Computed values

elementary step CH2C(C)C(C)CHCHCC* + * → CH2C(C)C(C)CHCHC* + C* on Ru(0001); rev-vdW-DF2 (remark: this method missed its lab check); reaction barrier measured from the adsorbed reactant: 0.97 eV
dissociation of adsorbed cyclo[CH(SiI3)CHCHCHCH] into adsorbed Cp and SiI3 on the Ni-terminated (100) surface of δ-Ni2Si (lattice parameters b < a < c); rev-vdW-DF2 (remark: this method missed its lab check); reaction barrier measured from the adsorbed reactant: 0.59 eV; transition-state energy referenced to the vapor-phase reactant: -2.14 eV